First-principles data

amorphous gallium-zinc oxide (1:5 Ga:Zn), H atom (neighbours Zn at 1.66 Å (which has 3 O), Zn at 1.72 Å (3 O); nearest O at 2.69 and 2.71 Å) at an O vacancy holding one H (charge 0; as H on metal; the missing O was bonded to 5 Zn; nearest metals Zn at 2.0 Å, Zn at 2.2 Å, Zn at 2.2 Å, Zn at 2.4 Å and Zn at 2.4 Å) / HSE06 on r2SCAN geometries (remark: a learned potential made the glass; it may ionize in a larger cell; this form is never the stable one in HSE06) / local s spin magnetization inside the PAW sphere 0.011 electrons
shorted metal-ferroelectric-metal structure of Pca2_1 Hf0.5Zr0.5O2(001) with W(110) as top and bottom electrodes, 8 cation planes thick, ordered alloy, bcc W strained to fit the film, abrupt single-domain model, polarization counted from cubic fluorite, with 1/2 O removed and 1/2 N added for each outermost cation at its top interface, polarized away from the top interface / PBEsol with a finer k-mesh on r2SCAN+rVV10 geometries (remark: not checked against measurements; includes any change in the interface's reconstruction) / energy change from the stoichiometric interface (relative to O2 and N2 at 0 K, uncorrected) 1.82 eV per O replaced
ZnO (space group P6_3mc) doped with 8.8×10²⁰ cm⁻³ of Ta replacing 2.08% of the Zn atoms, ordered neutral dopants, r2SCAN lattice parameters of the pristine host, site symmetry 3m, spin-orbit coupling neglected / TASK on r2SCAN geometries (remark: the same calculation in HSE06 missed its lab check) / Fermi level position with respect to the valence band edge (EF − Ev) 3.206 eV / energy upshift ΔE of the fundamental absorption edge 1.258 eV / optical (conductivity) effective mass of electrons 0.507 mₑ / Drude plasma frequency 1.55 eV
the gas-phase ion-pair formation e⁻ + Si(O)HMe → Si(O)Me⁺ + H⁻ + e⁻ / B2GP-PLYP-D3(BJ)//ωB97X-D3(BJ) (remark: not checked against measurements) / thermodynamic threshold (T = 0 K) 11.10 eV
the gas-phase reaction MgEt2 → MgEt + Et / PBE0-D3(BJ) (remark: not checked against measurements) / bond dissociation enthalpy at 298 K 211.8 kJ/mol / reaction entropy at 298 K and 1 bar 170 J/(mol K)
the first transition state in the aqueous cleavage of the Si-Ge bond of Si(OSiH3)(GeH3)2-GeH3 (a cluster model of SiGe under its native oxide) by OH⁻, 3 further explicit waters, etchant at 1 mol/L, associative path; at this point: Si-O forms and H transfer / B3LYP-D4/C-PCM / Si–Ge(leaving group) distance 2.385 angstrom / imaginary frequency magnitude 770 cm-1 / bond-forming Si–O distance 2.714 angstrom / angle of the bond being formed to the leaving-group bond 74 degrees
CuAu-I ordered InGaAs2 (P-4m2), interstitial As, In and Ga in alternate (001) planes (the real alloy is mostly random), charge +1, atom: As with 1 Ga at 2.33 Å and 2 As at 2.44 Å, part of the defect / PBEsol ΔSCF on r2SCAN geometries (remark: such values missed their lab check; one k-point can split like atoms by about 0.3 eV) / As 3d core-level binding energy shift from the defect-free crystal 0.55 eV
SiI3CH3 adsorbed on Si-terminated hexagonal MoSi2(10-11) / RPBE//rev-vdW-DF2 (remark: the same calculation in rev-vdW-DF2 missed its lab check) / adsorption energy (negative values indicate binding) 0.26 eV / formation energy with CH4(g), SiH4(g), HI(g) and H2(g) as reference species -1.33 eV
bare β-Si3N4(0001), band of the N-C stretch of CH2 bonded to C and N (mixed with the rock of CH3 bonded to C; the 3rd highest in wavenumber of 3 such; one mode per cell) at the reacting site after the step Hf(NEtMe)4 → Hf(NEtMe)3* + NEtMe*, 1.5 nm² cell / GGA-PBEsol (remark: not checked against measurements; the product may have lower forms) / IR intensity per cell with the field normal to the surface 2.9 km/mol
bare Pt(111) versus amorphous SiO2 with 4.1 OH per nm², initial uptake of tricarbonyl(trimethylenemethane)ruthenium after the inhibitor acetylacetone (enol) (100 Pa; a full layer wherever it stays), precursor at 10 Pa / transition-state theory on r2SCAN+rVV10 (no better than guessing on published processes) (remark: this method missed its lab check on sticking probabilities; first steps on ideal surfaces, not a film's selectivity; one patch of a glass that a learned potential made; the limits are for a further step that takes 1 s or no time; the reference surface relaxed to a lower form; the slab has a lower form; this approach missed its lab check on selectivity; uptake on Pt(111) may be too high) / lower bound on the base-10 logarithm of the uptake rate on Pt(111) relative to SiO2 at 250 °C -10.2 / lower bound on the base-10 logarithm of the uptake rate on Pt(111) relative to SiO2 at 350 °C -8.6 / upper limit of log10 of the uptake rate on Pt(111) over that on SiO2 at 250 °C -8.7 / upper limit of log10 of the uptake rate on Pt(111) over that on SiO2 at 350 °C -5.3
bare Mo(110) surface, reaction MoCl5 → MoCl4* + Cl* at a full inhibitor layer of trimethoxy(propyl)silane (bound by Si(nPr)(OMe)3 → SiC5H13O2* + CH2O* + ½ H2; 2.0 per nm²), 1.54 nm² supercell / rev-vdW-DF2//r2SCAN+rVV10 (remark: not checked against measurements; the inhibitors move aside, over an unknown barrier) / ΔE_rxn (separated reactants → adsorbed products) -3.59 eV
OH-terminated amorphous Ta2O5 (4.7 OH nm⁻²), MoOF4 adsorbed, 1.27 nm² supercell / HSE06-D3(BJ)//r2SCAN+rVV10 (remark: not checked against measurements; includes a surface proton's move; one patch of a glass that a learned potential made; the slab has a lower form) / molecular adsorption energy (negative if bound) -1.81 eV
free sheet of graphene, one impact of a neutral 35 eV Ar atom, incident along the normal, on a line that passes 1.10 Å from C at the top and 1.11 Å from C at the top, slab at 0 K, at the moment of the greatest force on the projectile / r2SCAN molecular dynamics (remark: one trajectory, not a mean) / net force on the projectile 28.8 eV/Å / instantaneous distance of the projectile from the nearest carbon atom 1.72 angstrom / depth of the projectile relative to the highest host atom (positive below, negative above) -1.04 angstrom / E_kin,proj 12.97 eV
O vacancy near the amorphous SiO2/amorphous InGaZnO4 interface, 0.3 Å into the amorphous SiO2 from interface 1, total charge +1, reaction: H in the O vacancy → the vacancy + H on a nearby anion / r2SCAN + harmonic transition-state theory (remark: one path at one site in one model; may include a change elsewhere in the stack; only H's modes are counted; no tunnelling; not checked against measurements) / forward H/D kinetic isotope effect at 125 °C 2.1 / forward H/D kinetic isotope effect at 400 °C 1.7 / deuterium kinetic isotope effect (kH/kD) for the backward reaction at 125 °C 4.3 / deuterium kinetic isotope effect (kH/kD) for the backward reaction at 400 °C 2.5
SiF on Si-terminated C54-TiSi2(111) / rev-vdW-DF2 / nearest-neighbour distance from adsorbate Si to surface Si 2.36 angstrom / nearest-neighbour Si_ads–Ti_surf distance 2.56 angstrom / F-Si bond length of the adsorbed species 1.62 angstrom
diamond cubic silicon, Zr_i, charge +2, spin 1, about C3v symmetry, nucleus: Si with 4 Si at 2.35 to 2.36 Å, 5.97 Å from the atom with the most spin, mean of 3 alike / HSE (remark: the isotropic part lacks core polarization) / Fermi-contact hyperfine coupling a for silicon-29 -5.65 MHz / ²⁹Si dipolar hyperfine coupling T (A∥ = a_iso + 2T) -0.29 MHz
gaseous RhBr2, name: rhodium dibromide / ωB97X-D3(BJ) / Rh(center)–Br(ligand) distance 2.340 angstrom / Br-Rh-Br bond angle 180 degrees
B31 nickel monosilicide, diffusion of the Sn_Ni-V_Ni complex, path: the lowest for long-range travel along one line / GGA-PBEsol (remark: not checked against measurements) / activation barrier for hopping 2.40 eV
Sb_5 cluster supported on a MoS2 monolayer, lowest-energy isomer identified, without surface reaction / r2SCAN+rVV10 (remark: this method missed its lab check) / energy released per atom when isolated adatoms aggregate into the cluster (positive if exothermic) 1.99 eV / single-atom removal energy, referenced to an isolated adatom on the surface 1.39 eV / E_bind per atom, free-atom reference (positive = stable) 2.26 eV / reaction energy for dissociation into adsorbed fragments of 3 and 2 atoms 2.32 eV
LuMo6Se8 (R-3), r2SCAN structure / LAK / ballistic-limit conductance per cross-sectional area, current crossing the (0001) plane 0.228 ×10¹⁵ S/m² / ballistic-limit conductance per cross-sectional area, current crossing the (10-10) plane 0.0903 ×10¹⁵ S/m² / ballistic-limit conductance per cross-sectional area, current crossing the (11-20) plane 0.0916 ×10¹⁵ S/m² / ballistic-limit conductance per cross-sectional area, current crossing the (10-11) plane 0.149 ×10¹⁵ S/m²
thermal ALD of Rh on Rh(111) from Rh(CH2CHCHCH2)Cp, then chd, doses: 10 Pa for 2 s then 100 Pa for 10 s, with 5 s purges, chd: 1,3-cyclohexadiene / a mean-field microkinetic model on optB88-vdW//rev-vdW-DF2 (worse than guessing on published processes) (remark: this model missed its lab check; the precursor already loosens a ligand as it lands; the model has no sink for the precursor's carbon, so any that stays limits growth; self-limited growth, with solid C favoured) / net Rh GPC at 300 °C 0.31 atoms/nm² / net Rh GPC at 400 °C 0.26 atoms/nm²
a 3-layer stack of WSe2 in AbA BaB AbA stacking, sites lettered from the bottom, anions in capitals / HSE06 on r2SCAN+rVV10 geometries (remark: not checked against measurements) / absolute Γ-point VBM position (referenced to the vacuum above) -5.305 eV / fraction of the VBM state localized on layer 1 from the bottom 21 % / fraction of the VBM state localized on layer 2 from the bottom 58 % / fraction of the VBM state localized on layer 3 from the bottom 21 % / vacuum-aligned CBM at fractional position 0.53 along Γ→K (top-side vacuum reference) -3.572 eV / layer 1 character of the conduction-band minimum (bottom layer = 1) 25 %
gaseous SnBrI3⁻, doublet, anion of: bromotriiodotin / ωB97X-D3(BJ) / stockholder (Hirshfeld) charge on Sn 0.22 e / stockholder (Hirshfeld) charge on Br -0.29 e / lowest Hirshfeld (stockholder) charge at any one iodine centre -0.31 e / Hirshfeld charge of the most positive iodine atom -0.30 e / Hirshfeld ρs(Sn) 0.22 / Hirshfeld ρs(Br) 0.07
HF on chlorinated rutile TiO2(110) (2.6 terminal Cl and 2.6 bridging Cl per nm²), molecular adsorption, coverage 0.87 nm⁻² / r2SCAN+rVV10 / adsorption-induced deformation energy of the surface 0.32 eV / deformation energy of the adsorbate 0.22 eV / E_int between the deformed adsorbate and surface -1.54 eV / change in nonlocal dispersion energy on adsorption -0.15 eV / zero-point energy change upon adsorption (ΔZPE) 0.05 eV / harmonic wavenumber of the highest-frequency adsorbate mode 2301 cm-1
free-standing (110) slab of polar orthorhombic (Pca21) HfO2 with 4 cation layers, polar axis [001], no adsorbates / HSE06 on r2SCAN+rVV10 geometries (remark: not checked against measurements) / surface energy γ (mean of both faces) 1.58 J m-2 / E − E(bulk monoclinic P21/c) 974.1 meV per cation / parent-crystal ΔE vs. bulk monoclinic (P21/c) 72.4 meV per cation / absolute electrostatic potential energy difference between the vacuum regions on either side of the slab 0.00 eV
MgF2(110) surface, reaction Mg* + 2 F* + SiI4(g) → Mg vacancy + MgFI(g) + SiFI3(g) at a top Mg atom (originally bonded to 5 F), 1.58 nm² surface cell / r2SCAN+rVV10 (remark: this method missed its lab check on which materials etch) / overall reaction energy per atom removed 5.35 eV
Ga + I system (two neutral atoms in free space), lowest-energy state found, zero impact parameter, as a function of c.m. collision energy / scalar-relativistic Hartree-Fock (remark: not checked against measurements) / apsis of the collision at 1000 eV 0.654 angstrom / apsis of the collision at 3000 eV 0.4644 angstrom
Σ51 (117)[1-10] symmetric tilt grain boundary in fluorite NiSi2 / r²SCAN (remark: not checked against measurements; a lower structure may exist; may depend on the cell's size) / ideal work of separation 2.47 J m-2
reaction Al(N(CH3)2)(Cp)* → Al(Cp)* + N(CH3)2* on Al-terminated Al3Ti(110) / RPBE//rev-vdW-DF2 (remark: this method puts whole depositions too far uphill) / surface reaction energy ΔE, each adsorbate in its own cell -0.04 eV
Ruddlesden-Popper Sr3Ti2O7, (001) film clamped to the lattice of SrVO3, space group Ccce, the ideal Ruddlesden-Popper cell's axes a ≤ b / DFT-LDA (remark: the same calculation in PBEsol on the r2SCAN+rVV10 structure missed its lab check) / ε∞,aa 5.61 / ion-clamped dielectric constant along b 5.61 / high-frequency relative permittivity parallel to the c axis 5.23
OH-terminated amorphous Al2O3 (7.2 OH nm⁻²), reaction O-H* + Mo(MeCp)(CO)2(NO) → O-Mo(CO)2(NO)* + MeCpH (Mo(MeCp)(CO)2(NO) = dicarbonyl(methylcyclopentadienyl)(nitrosyl)molybdenum) at a full inhibitor layer of acetic acid (bound by AcOH + OH* → C2H3O2* + H2O; 5.4 per nm²), less one molecule per cell,, lateral cell area 1.11 nm², under 10 Pa of gas / transition-state theory on r2SCAN+rVV10 (remark: not checked against measurements; a higher saddle may lie on the way; an unconfirmed saddle; one patch of a glass that a learned potential made; the reference layer relaxed to a lower form; the slab has a lower form; with estimated vibrations) / log10 of the net rate per site in s⁻¹ at 150 °C, ignoring competing reactions -25.1 / log10 of the net rate per site in s⁻¹ at 250 °C, ignoring competing reactions -20.7 / log10 of the net rate per site in s⁻¹ at 350 °C, ignoring competing reactions -17.8
Sc-doped wurtzite AlN with Sc on 45.8% of cation sites, unstressed single-domain crystal, disorder represented by a single Al26Sc22N48 quasirandom cell / HSE (remark: functionals disagree widely) / effective piezoelectric coefficient d33,f of a clamped film along c 23.43 pm/V